When mobile holes (h⁺) in Ni3Ti-type Pt3Hf is calculated with r²SCAN with spin–orbit coupling (remark: The undoped crystal's own electrons and holes change the coefficient by 10 μV/K or more up to 10²⁰ per cm³ at 300 K, up to 10²¹ at 600 K and up to 10²¹ at 900 K, and the second set's often at heavier doping and lower temperature too. Those values, of which some even have their sign reversed, hang on the overlap, and on giving electrons and holes the same relaxation time. HSE06 gives these bands no gap), the largest ratio of power factor to scattering time at room temperature is 1.8 ×10¹⁰ W/(m K² s), the largest ratio of power factor to scattering time at 600 K is 6.0 ×10¹⁰ W/(m K² s) and the largest ratio of power factor to scattering time at 900 K is 9.8 ×10¹⁰ W/(m K² s).

We ran r²SCAN with spin–orbit coupling on AgErSi (P-62m) (remark: The undoped crystal's own electrons and holes change the coefficient by 10 μV/K or more up to 10²¹ per cm³ at 300 K, up to 10²¹ at 600 K and up to 10²¹ at 900 K, and the second set's often at heavier doping and lower temperature too. Those values, of which some even have their sign reversed, hang on the overlap, and on giving electrons and holes the same relaxation time. r2SCAN can close a real gap. In the DFT code and without spin-orbit coupling, HSE06 gives these bands no gap) and found that its intrinsic Seebeck coefficient at room temperature is -16 μV K⁻¹, its intrinsic Seebeck coefficient at 600 K is -15 μV K⁻¹ and its intrinsic Seebeck coefficient at 900 K is -7 μV K⁻¹.

We ran r²SCAN+rVV10 and r²SCAN on GaBiTe (Pm) and found that its highest electromechanical coupling k² in the thickness-shear mode is 2.3 %, its maximum clamped-film piezoelectric constant e31,f is 0.20 C m⁻² and its maximum harvesting FOM (e31,f)²/(ε_0ε_r) is 0.43 GPa.

We ran r²SCAN with spin–orbit coupling on electron carriers in YSeS (Immm) (remark: The undoped crystal's own electrons and holes change the coefficient by 10 μV/K or more up to 10¹⁸ per cm³ at 600 K and up to 10¹⁹ at 900 K, and the second set's often at heavier doping and lower temperature too. Those values hang on the gap, and on giving electrons and holes the same relaxation time. r2SCAN usually makes a gap too narrow. HSE06 gives these bands a gap of 1.24 eV) and found that its S (900 K, doping 1e+18 cm⁻³) is -383 μV K⁻¹, its S (900 K, doping 1e+19 cm⁻³) is -446 μV K⁻¹, its S (900 K, doping 1e+20 cm⁻³) is -303 μV K⁻¹ and its S (900 K, doping 1e+21 cm⁻³) is -101 μV K⁻¹.

When mobile holes (h⁺) in orthorhombic BeSiN2 is calculated with r²SCAN with spin–orbit coupling, the S (600 K, doping 1e+18 cm⁻³) is 752 μV K⁻¹, the S (600 K, doping 1e+19 cm⁻³) is 554 μV K⁻¹, the S (600 K, doping 1e+20 cm⁻³) is 358 μV K⁻¹ and the S (600 K, doping 1e+21 cm⁻³) is 177 μV K⁻¹.

We ran r²SCAN+rVV10 on Ba4SeS3 (Cmmm) (at 300 K) and found that its phonon thermal conductivity in the a direction inside one 100 nm grain is 2.9 W/(m·K), its intragranular κ_lat along the b axis (grain size 100 nm) is 2.7 W/(m·K) and its c-axis lattice thermal conductivity of a single 100 nm grain is 3.1 W/(m·K).

When Re2SbO6 (C2/c) is calculated with r²SCAN with spin–orbit coupling (remark: The undoped crystal's own electrons and holes change the coefficient by 10 μV/K or more up to 10²¹ per cm³ at 300 K, up to 10²¹ at 600 K and up to 10²¹ at 900 K, and the second set's often at heavier doping and lower temperature too. Those values, of which some even have their sign reversed, hang on the overlap, and on giving electrons and holes the same relaxation time. r2SCAN can close a real gap. HSE06 gives these bands no gap), the intrinsic σ/τ at room temperature is 100 ×10¹⁸ per Ω m s, the intrinsic σ/τ at 600 K is 99 ×10¹⁸ per Ω m s and the intrinsic σ/τ at 900 K is 92 ×10¹⁸ per Ω m s.

We ran r2SCAN on AlMnYS4 (Imma) and found that its RMS atomic displacement (Al, a axis, 298 K) is 0.086 Å, its rms displacement of Al along the b axis at 298 K is 0.089 Å, its 298 K rms displacement ⟨u_c²⟩^(1/2) of aluminum atoms is 0.089 Å, its RMS atomic displacement (S, a axis, 298 K) is 0.091 Å, its rms displacement of S along the b axis at 298 K is 0.095 Å and its 298 K rms displacement ⟨u_c²⟩^(1/2) of sulfur atoms is 0.095 Å.

When LaHICl (P6_3mc) (calculated at 300 K) is calculated with r²SCAN+rVV10, the phonon thermal conductivity in the a direction inside one 100 nm grain is 5.3 W/(m·K), the intragranular κ_lat along the b axis (grain size 100 nm) is 5.3 W/(m·K) and the c-axis lattice thermal conductivity of a single 100 nm grain is 0.53 W/(m·K).

When V3CAs (Cmcm) is calculated with r2SCAN (remark: has imaginary modes; without LO-TO splitting), the highest Γ-point phonon frequency is 758 1/cm.

When mobile holes (h⁺) in SnCsF3 (Pnma) is calculated with r²SCAN with spin–orbit coupling, the S (600 K, doping 1e+18 cm⁻³) is 737 μV K⁻¹, the S (600 K, doping 1e+19 cm⁻³) is 538 μV K⁻¹, the S (600 K, doping 1e+20 cm⁻³) is 341 μV K⁻¹ and the S (600 K, doping 1e+21 cm⁻³) is 153 μV K⁻¹.

When zincblende ZnPo (calculated at 300 K) is calculated with r²SCAN+rVV10, the frequency below which phonons contribute 50% of κL in 100 nm grains is 37 1/cm and the frequency below which phonons contribute 90% of κL in 100 nm grains is 77 1/cm.

When mobile holes (h⁺) in Al2Ag2Te3Se (C2) is calculated with r²SCAN with spin–orbit coupling, the S (600 K, doping 1e+18 cm⁻³) is 578 μV K⁻¹, the S (600 K, doping 1e+19 cm⁻³) is 384 μV K⁻¹, the S (600 K, doping 1e+20 cm⁻³) is 216 μV K⁻¹ and the S (600 K, doping 1e+21 cm⁻³) is 101 μV K⁻¹.

When electron carriers in PbFCl-type CaHCl (P4/nmm) is calculated with r²SCAN with spin–orbit coupling, the S (900 K, doping 1e+18 cm⁻³) is -594 μV K⁻¹, the S (900 K, doping 1e+19 cm⁻³) is -396 μV K⁻¹, the S (900 K, doping 1e+20 cm⁻³) is -208 μV K⁻¹ and the S (900 K, doping 1e+21 cm⁻³) is -73 μV K⁻¹.

We ran r2SCAN on InAlN2 (I-42d) and found that its frequency of the strongest Raman-active phonon is 599 1/cm, its percentage contribution of the strongest mode to the total integrated Raman intensity is 57, its Raman scattering efficiency S of the strongest mode is 350 ×10⁻⁹ per cm per sr, its Raman scattering efficiency dS/dΩ summed over all modes is 600 ×10⁻⁹ per cm per sr and its average electronic dielectric constant is 5.60.

We ran r²SCAN with spin–orbit coupling on mobile holes (h⁺) in ZrGeTe3Se (Cmc2_1) (remark: The undoped crystal's own electrons and holes change the coefficient by 10 μV/K or more up to 10¹⁸ per cm³ at 600 K and up to 10¹⁹ at 900 K, and the second set's often at heavier doping and lower temperature too. Those values hang on the gap, and on giving electrons and holes the same relaxation time. r2SCAN usually makes a gap too narrow. HSE06 gives these bands a gap of 0.84 eV) and found that its S (900 K, doping 1e+18 cm⁻³) is 51 μV K⁻¹, its S (900 K, doping 1e+19 cm⁻³) is 306 μV K⁻¹, its S (900 K, doping 1e+20 cm⁻³) is 227 μV K⁻¹ and its S (900 K, doping 1e+21 cm⁻³) is 96 μV K⁻¹.